With optB88-vdW, we obtain for trigonal Ga2NSb (#156) a mean density of states in a window of roughly ±0.2 eV centred on E_F of 0.371 states/eV per atom. With LDA, we obtain for cubic Cu3Ga (#221) (at the lattice parameters of Ni3Ga) a mean density of states in a window of roughly ±0.2 eV centred on E_F of 0.264 states/eV per atom and a mean magnitude of the group velocity on the Fermi surface of 11.45 10⁵ m/s. Calculations on Hf2ZrMoN4 (P3m1) with PBE yield a mean density of states in a window of roughly ±0.2 eV centred on E_F of 0.383 states/eV per atom. With AM05, we obtain for TaHf3Si3Ge (Pm) (remark: doubtful: the cells may differ in a second way, such as a distortion that only some of them made, so their differences needn't come from the stated change) a mean density of states in a window of roughly ±0.2 eV centred on E_F of 0.387 states/eV per atom. Calculations on TaSiC2 (P63mc) with PBEsol yield a mean density of states in a window of roughly ±0.2 eV centred on E_F of 0.355 states/eV per atom. Calculations on TiCo2PtSi4 (Pm) (-2% uniaxial strain along [100]) with PBE yield a mean density of states in a window of roughly ±0.2 eV centred on E_F of 0.586 states/eV per atom, an E_strain of 1.540 meV atom⁻¹ and a uniaxial tensile stress (negative in compression) of -1.555 GPa. Calculations on tetragonal Bi2O6RuTi (#123) with PBE yield a mean density of states in a window of roughly ±0.2 eV centred on E_F of 0.453 states/eV per atom, a spin polarization near the Fermi level of -16.26 % and a largest single-site spin moment (m_max) of 0.278 Bohr magnetons. Calculations on orthorhombic Co2PdSi6 (#71) with PBE yield a mean density of states in a window of roughly ±0.2 eV centred on E_F of 0.295 states/eV per atom. Calculations on AgNiPI (R3m) with WC yield a mean density of states in a window of roughly ±0.2 eV centred on E_F of 0.540 states/eV per atom and a mean magnitude of the group velocity on the Fermi surface of 3.371 10⁵ m/s. Calculations on rock-salt GaP (Fm-3m) with PBE+D4 yield a mean density of states in a window of roughly ±0.2 eV centred on E_F of 0.526 states/eV per atom, a mean magnitude of the group velocity on the Fermi surface of 8.351 10⁵ m/s, a polycrystalline shear modulus in the Voigt-Reuss-Hill approximation of 38.26 GPa, a polycrystalline Young's modulus (Hill) of 101.6 GPa, a ΔE relative to the ZB phase of 340.6 meV atom⁻¹ and a Poisson's ratio ν_H in the Hill approximation of 0.328. Measurements on GaP (F-43m) find a shear modulus of 56.5 GPa and a Young's modulus of 139 GPa (polycrystal, 298 K). Measurements on GaP (zincblende, F-43m) find a Poisson's ratio of 0.307. Calculations on a sheet of TiSe2 with revPBE yield a mean density of states in a window of roughly ±0.2 eV centred on E_F of 0.301 states/eV per atom. With rSCAN, we obtain for hexagonal PSnTi2 (#194) a mean density of states in a window of roughly ±0.2 eV centred on E_F of 0.783 states/eV per atom. With vdW-DF-cx, we obtain for hexagonal MoS2TaTe2 (#187) (ε_[0001] = -1.6%, uniaxial) a mean density of states in a window of roughly ±0.2 eV centred on E_F of 0.801 states/eV per atom, an E_strain of 1.381 meV atom⁻¹ and a uniaxial tensile stress (negative in compression) of -1.034 GPa. Calculations on orthorhombic TaW (#65) with PBEsol yield a mean density of states in a window of roughly ±0.2 eV centred on E_F of 0.752 states/eV per atom and a mean magnitude of the group velocity on the Fermi surface of 6.381 10⁵ m/s. With PBE, we obtain for tetragonal AuCs2O4 (#139) (at the lattice parameters of Cs2AuF4) a mean density of states in a window of roughly ±0.2 eV centred on E_F of 2.327 states/eV per atom. With r2SCAN, we obtain for trigonal As2Ga2InSb (#156) (remark: doubtful) a mean density of states in a window of roughly ±0.2 eV centred on E_F of 0.011 states/eV per atom.